We ran r2SCAN+rVV10//rev-vdW-DF2 on Al(N(CH3)2)2Cp adsorbed on Al/Cu-terminated θ-CuAl2(101) (remark: the same calculation in rev-vdW-DF2 missed its lab check; the surface itself rearranges) and found that its formation energy (against Al(N(CH3)2)2Cp(g)) is -2.67 eV and its formation energy (against Al(s), CH4(g), NH3(g) and H2(g)) is 7.78 eV.
When the CH2CH/Ir(100) adsorption system is calculated with optB88-vdW//rev-vdW-DF2 (remark: the same calculation in rev-vdW-DF2 missed its lab check; some starts fell apart, so it may be short-lived), the formation energy (against CH4(g) and H2(g)) is 1.05 eV.
When CHCHCHCHCC adsorbed on Rh(100) is calculated with optB88-vdW//rev-vdW-DF2 (remark: the same calculation in rev-vdW-DF2 missed its lab check), the formation energy (against CH4(g) and H2(g)) is 5.34 eV.
When Ta(cyclo[CCHCHCHCH])(CO)4 adsorbed on N-terminated ε-TaN(10-11) is calculated with r2SCAN+rVV10//rev-vdW-DF2 (remark: the same calculation in rev-vdW-DF2 missed its lab check; an adsorbate's ring lies on the surface, and has nearly left its metal; some starts fell apart, so it may be short-lived), the formation energy (against Ta(s), CH4(g), H2O(g) and H2(g)) is 10.00 eV.